| compound | space group | method | remark | formation energy [eV per atom] |
|---|---|---|---|---|
| WNb₂S₅Se | Cm | r2SCAN | doubtful: it includes the strain energy of another functional's geometry | -1.07 |
| CuRbTe₃ | C2/c | PET-OMAD-S (machine-learned potential) | doubtful: it relaxed to a cell whose proportions differ from the given one's by over 8% | -0.33 |
| ordered In₀.₆₂₅Ga₀.₃₇₅ | Fmmm | LDA | doubtful: it includes the strain energy of another functional's geometry | 0.07 |
| Ti₅SiO₁₂ | P1 | r2SCAN | doubtful: it includes the strain energy of another functional's geometry | -3.19 |
| Cr₈Mo | I4/mmm | PBEsol | - | 0.04 |
| TiCu₂F₆ | P-31m | MS1 | - | -2.26 |
| PdPtFeV | I-4m2 | PBEsol | doubtful | -0.28 |
| ordered BaSn₀.₅Ge₀.₅O₃ | P2₁ | MS2 | doubtful: it includes the strain energy of another functional's geometry | -2.34 |
| IrPTe | Pmn2₁ | r2SCAN | - | -0.55 |
| Y2Sb | P4/nmm | PBEsol | - | -0.89 |
| TaTi3V6Cu2 | R3m | r2SCAN | - | 0.00 |
| AlZnVTi₃C₂ | Cm | r2SCAN | - | -0.69 |